DFT results

r2SCAN predicts that the SrGaGe (10-14) surface (No. 194) has a surface energy of 0.59 J m-2.
r2SCAN predicts that the (102) surface of ZrCuGeSi (P4/nmm) has a surface energy of 1.62 J m-2.
r²SCAN+rVV10 predicts that the (120) surface of In5P3S3 (Pmm2) has a surface energy of 0.83 J m-2.
r2SCAN predicts that the (011) surface of Y2Mo3Si4 (P21/c) has a surface energy of 1.95 J m-2.
r2SCAN gives the Ti4GeSi7 (010) surface (No. 24) a surface energy of 1.94 J m-2.
r2SCAN gives the (101) surface of Ba3Ga4O9 (P-1) a surface energy of 0.79 J m-2.
r2SCAN predicts that the (10-11) surface of Y2Ga7 (P-3m1) has a surface energy of 0.82 J m-2.
r2SCAN gives the zinc-blende GeSi (311) surface (No. 216) (remark: may be polar) a surface energy of 1.53 J m-2.
r2SCAN gives the Ca2MgNi16 (01-12) surface (No. 160) a surface energy of 1.82 J m-2.
r2SCAN gives the MnFeGa (0001) surface (No. 194) (remark: perhaps lowered by a distortion) a surface energy of 1.63 J m-2.
r2SCAN predicts that the L21 Cu2HfAl (221) surface has a surface energy of 2.02 J m-2.
r2SCAN gives the BaCu2O2 (100) surface (No. 141) (remark: may be polar) a surface energy of 0.86 J m-2.